Computed values

OsNi3B4 in Pm | MS2 | density of states N(E) averaged over approximately EF ± 0.4 eV: 0.343 states/eV per atom
InGaNAs in R3m, neutral antisite arsenic on the gallium sublattice (As_Ga), 28-atom supercell | DFT-PBE | density of states N(E) averaged over approximately EF ± 0.4 eV: 0.152 states/eV per atom
CaAl2CGe in P3m1, neutral germanium monovacancy (V_Ge), 30-atom supercell | DFT-PBE | density of states N(E) averaged over approximately EF ± 0.4 eV: 0.265 states/eV per atom
HfTaC2 in R-3m | DFT (r2SCAN) | density of states N(E) averaged over approximately EF ± 0.4 eV: 0.229 states/eV per atom
HfSi5C4Ge2 in Pmm2, N substituting for C (site 1 of 4), 25% N | DFT-PBE | density of states N(E) averaged over approximately EF ± 0.4 eV: 0.262 states/eV per atom
Ni2B in I4/mcm | DFT-PBEsol | density of states N(E) averaged over approximately EF ± 0.4 eV: 0.614 states/eV per atom
Mn2Co4TlGa in R-3m | DFT-PBE (remark: doubtful) | density of states N(E) averaged over approximately EF ± 0.4 eV: 0.766 states/eV per atom | spin polarization ratio near the Fermi energy: 30.32 %
ZrNi4Sn in F-43m, gallium substituting for tin (Ga_Sn), 1 of 4 replaced | DFT-PBEsol | density of states N(E) averaged over approximately EF ± 0.4 eV: 0.865 states/eV per atom
A15 Nb3Ga | DFT-PBE | density of states N(E) averaged over approximately EF ± 0.4 eV: 1.229 states/eV per atom
Ag3Cu3Sn2 in Pmm2, -0.75% biaxial strain in the (100) plane, indexed on the ordered cell | DFT (LDA) | density of states N(E) averaged over approximately EF ± 0.4 eV: 0.257 states/eV per atom
Cu2Al5 in P-1 | DFT (LDA) | density of states N(E) averaged over approximately EF ± 0.4 eV: 0.319 states/eV per atom
ordered Ge1.5Si1.5C in P3m1, neutral silicon monovacancy (V_Si) (site 1 of 3), 32-atom supercell | DFT (r2SCAN) | density of states N(E) averaged over approximately EF ± 0.4 eV: 0.154 states/eV per atom
SnSi3CGe3 in Pmm2, neutral antisite silicon on the tin sublattice (Si_Sn), 32-atom supercell | DFT (LDA) | density of states N(E) averaged over approximately EF ± 0.4 eV: 0.138 states/eV per atom
Zr6CN5 in P-3m1, sulfur substituting for nitrogen (S_N) (site 2 of 3), 20% S-doped | TPSS | density of states N(E) averaged over approximately EF ± 0.4 eV: 0.354 states/eV per atom
ZrTi2Ga4 in I4/mmm, Ta substituting for Zr, 1 in 4 | DFT-PBEsol | density of states N(E) averaged over approximately EF ± 0.4 eV: 0.629 states/eV per atom
TaSiC2 in P3m1, boron substituting for silicon (B_Si), 11.1% B-doped | DFT-PBEsol | density of states N(E) averaged over approximately EF ± 0.4 eV: 0.407 states/eV per atom